pristine β-Si3N4(0001), C atom (in C6H14NSi; bonded to 3 H and C; one of 2 alike) of reacted SiH3(NiPr2) (split into C6H14NSi (on N and Si), H (on Si) and 2 × H (on N)), adsorbate coverage of 0.67 per nm²
functional: PBEsol ΔSCF on r²SCAN+rVV10 geometries
remark: its lab check passed, but had no case like this; the surface is metastable, as it has a lower form; other products may be lower
C 1s BE (vs. E_vac of the adsorbate-free surface, one-point calibration to experiment): 290.08 eV

pristine AlN (10-10) facet, C atom (bonded to 2 H, N and C; C-N 1.51 Å, C-C 1.52 Å) of intact adsorbed Hf(NEtMe)4, adsorbate coverage of 0.59 per nm²
functional: HSE06 ΔSCF on r²SCAN+rVV10 geometries
remark: its lab check passed, but had no case like this; partly dissociated, with a bond stretched by over 18%; at best metastable, as a reacted form is lower
C 1s BE (vs. E_vac of the adsorbate-free surface, one-point calibration to experiment): 290.24 eV

clean cubic TaN(100) in a distorted geometry, C atom (in C6H18N3Sn; bonded to 3 H and N; one of 6 alike) of reacted Sn(NMe2)4 (split into C6H18N3Sn (on Ta) and C2H6N (on Ta)), adsorbate coverage of 0.65 per nm²
functional: RPBE ΔSCF on r²SCAN+rVV10 geometries
remark: its lab check passed, but had no case like this; the thin slab distorts; the surface is metastable, as it has a lower form; the slab is probably too thin, so it may be 0.4 eV off; other products may be lower
C 1s core-level binding energy relative to EF (calibrated against one experimental peak): 286.16 eV

hydroxylated (-111) surface of monoclinic ZrO2 with 4.5 bridging OH groups per nm², C atom (bonded to 2 H, C and Al; C-C 1.54 Å, C-Al 1.98 Å) of intact adsorbed AlEt3, adsorbate coverage of 0.75 per nm²
functional: HSE06 ΔSCF on r²SCAN+rVV10 geometries
remark: its lab check passed, but had no case like this; a bond of the surface opens
C 1s BE (vs. E_vac of the adsorbate-free surface, one-point calibration to experiment): 287.64 eV

uncovered (110) face of molybdenum, C atom (bonded to 3 H and Si; one of 3 alike) of intact adsorbed SiMe3(OH), adsorbate coverage of 0.89 per nm²
functional: RPBE ΔSCF on r²SCAN+rVV10 geometries
remark: its lab check passed, but had no case like this
C 1s core-level binding energy relative to EF (calibrated against one experimental peak): 284.44 eV

monoclinic HfO2 (-111) surface after fluorination (18.3 × 10¹⁴ F atoms/cm²), C atom (bonded to 3 F and C) of intact adsorbed CF3COOH, adsorbate coverage of 0.76 per nm²
functional: PBEsol ΔSCF on r²SCAN+rVV10 geometries
remark: its lab check passed, but had no case like this; the surface is metastable, as it has a lower form; a bond of the surface opens
C 1s BE (vs. E_vac of the adsorbate-free surface, one-point calibration to experiment): 298.76 eV

Si(100)-(2×1) with the dangling bond of every dimer atom saturated by one F, C atom (in C4F5; bonded to 2 C and F) of reacted hexafluorobutadiene (split into C4F5 (on Si) and F (on Si)), adsorbate coverage of 0.85 per nm²
functional: HSE06 ΔSCF on r²SCAN+rVV10 geometries
remark: its lab check passed, but had no case like this; other products may be lower
C 1s BE (vs. E_vac of the adsorbate-free surface, one-point calibration to experiment): 293.31 eV

uncovered (0001) face of ruthenium, C atom (in C14H18Ru; bonded to 3 H and C; one of 2 alike) of reacted Ru(EtCp)2 (rearranged), adsorbate coverage of 0.99 per nm²
functional: PBEsol ΔSCF on r²SCAN+rVV10 geometries
remark: its lab check passed, but had no case like this; other products may be lower; the hole is probably overscreened in this small cell; a charge-transfer final state, so the main line may lie higher
C 1s core-level binding energy relative to EF (calibrated against one experimental peak): 285.36 eV

amorphous SiO2 with 4.1 F per nm², C atom (bonded to 3 H and O; one of 4 alike) of intact adsorbed Hf(OMe)4, coverage 0.69 per nm²
functional: r²SCAN ΔSCF on r²SCAN+rVV10 geometries
remark: its lab check passed, but had no case like this; one small patch, and a learned potential made the glass; the surface is metastable, as it has a lower form; at best metastable, as a reacted form is lower
C 1s BE (vs. E_vac of the adsorbate-free surface, one-point calibration to experiment): 292.36 eV

bare Ta(110), C atom (bonded to H and 2 C, and to 2 Ta of the surface; C-C 1.45 to 1.50 Å, C-surface Ta 2.35 to 2.42 Å) of intact adsorbed pyridine, coverage 0.81 per nm²
functional: RPBE ΔSCF on r²SCAN+rVV10 geometries
remark: its lab check passed, but had no case like this
C 1s core-level binding energy relative to EF (calibrated against one experimental peak): 284.55 eV

uncovered (0001) face of cobalt, C atom (bonded to 2 H and 2 C; one of 2 alike) of intact adsorbed tricarbonyl(1,3-cyclohexadiene)ruthenium, adsorbate coverage of 1.19 per nm²
functional: r²SCAN ΔSCF on r²SCAN+rVV10 geometries
remark: its lab check passed, but had no case like this; the hole is probably overscreened in this small cell; a charge-transfer final state, so the main line may lie higher
C 1s core-level binding energy relative to EF (calibrated against one experimental peak): 284.78 eV

bare zinc-blende ZnS(110), C atom (bonded to O and 2 C; one of 2 alike) of intact adsorbed acetylacetone (enol), coverage 0.82 per nm²
functional: r²SCAN ΔSCF on r²SCAN+rVV10 geometries
remark: its lab check passed, but had no case like this; less sure, as electrons probably drifted into a level that the hole pulls down
C 1s BE (vs. E_vac of the adsorbate-free surface, one-point calibration to experiment): 292.94 eV

uncovered (111) face of In2O3 in its bixbyite form, C atom (bonded to H and 2 O, and to O of the surface) of intact adsorbed HCOOH, adsorbate coverage of 0.56 per nm²
functional: PBEsol ΔSCF on r²SCAN+rVV10 geometries
remark: at best metastable, as a reacted form is lower; a bond of the surface opens
C 1s BE (vs. E_vac of the adsorbate-free surface, one-point calibration to experiment): 293.26 eV

hydroxylated wurtzite ZnO(10-10) (OH_t 3.0 nm⁻², OH_br 3.0 nm⁻², H2O 3.0 nm⁻²), C atom (in C5HF6O2; bonded to H and 2 C) of reacted hexafluoroacetylacetone (enol) (split into C5HF6O2 (on Zn) and H (on O)), adsorbate coverage of 0.75 per nm²
functional: HSE06 ΔSCF on r²SCAN+rVV10 geometries
remark: its lab check passed, but had no case like this; other products may be lower
C 1s BE (vs. E_vac of the adsorbate-free surface, one-point calibration to experiment): 289.67 eV

hydroxyl-terminated beta-Ga2O3 (010) surface carrying 5.8 OH/nm² at terminal sites and 5.8 OH/nm² at bridging sites, C atom (in C2H6Al; bonded to 3 H and Al; C-Al 2.00 Å) of the adsorbed product of the step O-H* + AlMe3 → O-AlMe2* + CH4, adsorbate coverage of 0.73 per nm²
functional: r²SCAN ΔSCF on r²SCAN+rVV10 geometries
remark: its lab check passed, but had no case like this; the product may have lower forms
C 1s BE (vs. E_vac of the adsorbate-free surface, one-point calibration to experiment): 287.64 eV

pristine In0.5Ga0.5As (110) facet, C atom (in CH3; bonded to 3 H, and to Ga of the surface) of reacted GaMe3 (split into C2H6Ga (on As) and CH3 (on Ga)), adsorbate coverage of 0.69 per nm²
functional: HSE06 ΔSCF on r²SCAN+rVV10 geometries
remark: its lab check passed, but had no case like this; the alloy is an ordered stand-in; other products may be lower
C 1s BE (vs. E_vac of the adsorbate-free surface, one-point calibration to experiment): 287.93 eV